{"formula": "NbZrTaSe6", "sg": "P3m1, trigonal", "xc": "DFT-PBE", "theoretical density [g/cm³]": 7.290, "nearest-neighbor distance averaged over all atoms [Å]": 2.681, "lattice constant a [Å]": 4.775, "cell length c [Å]": 9.677, "mean distance between the Se site and its first-shell neighbors [Å]": 2.989}
{"formula": "HfSi", "sg": "P63/mmc, hexagonal", "case": "optimized from the NiAs prototype", "xc": "DFT-PBE", "theoretical density [g/cm³]": 8.530, "nearest-neighbor distance averaged over all atoms [Å]": 2.724, "lattice constant a [Å]": 3.739, "cell length c [Å]": 6.645, "shortest Hf–X distance (X any atom) [Å]": 2.724, "experiment": "HfSi (FeB type, Pnma): density = 10.27 g/cm³"}